Simulation summary

According to r²SCAN+rVV10, α-In₂Se₃-structured In₂S₃ bilayer, back to back with the fourfold sides outermost, AbBcA BaCcB → AbBcA CbAaC sliding (εxx = εyy = -4%, atomic planes listed from the bottom, A/B/C for anions and a/b/c for cations) (remark: not checked against measurements) has a magnitude of the vacuum-level difference across a freestanding α-In₂Se₃-type In₂S₃ layer on this lattice of 1.691 V, a 2D elastic tensor component C11 of one layer of 109.4 N/m and a 2D elastic tensor component C12 of one layer of 47.2 N/m.